First-principles data

| Crystal | Case | Theory | Remark | XPS chemical shift of Cu 2p3/2 from the substrate component [eV] | Initial-state contribution to the Cu 2p3/2 core-level shift relative to the substrate peak [eV] | Final-state contribution to the Cu 2p3/2 core-level shift relative to the substrate peak [eV] |
|---|---|---|---|---|---|---|
| bare Cu2O(111) | surface Cu atom (bonded to O, and to Cl of the adsorbate; 0.7 Å below the adsorbate-free surface's top heavy atom; Cu-O 1.85 Å, Cu-adsorbate Cl 2.10 Å) beside reacted Si(nPr)Cl3 (split into C3H7Cl2Si (on Cu and O) and Cl (on Cu)), coverage 0.81 per nm² | r2SCAN ΔSCF on r2SCAN+rVV10 geometries | its lab check passed, but had no case like this; another termination may be more stable; the surface is metastable, as it has a lower form; includes a rearrangement of the slab; other products may be lower; less sure for a transition metal in a compound | 0.30 | 0.12 | 0.18 |